Within HSE06+D3, GaIn2Se2S (#156) (under an applied pressure of 0.5 GPa) is found to have a calculated energy band gap of 1.4 eV. NiAuAgIn2 (P3m1) was studied in PBEsol, where its cell volume per atom equals 19 A^3/atom. Within PBEsol, GaCe (#63) ((001) plane strained biaxially by +2%) is found to have a calculated energy band gap of 0.0 eV. InAl3P3Sb (Pmm2) (-1% uniaxial strain along [001]) was studied in HSE06@PBE, where its calculated lowest direct band-gap energy E_dir equals 1.575 eV.